formula; symmetry; method; ΔH_f [eV/atom]
NbMoN2; P-3m1; PBEsol; -0.92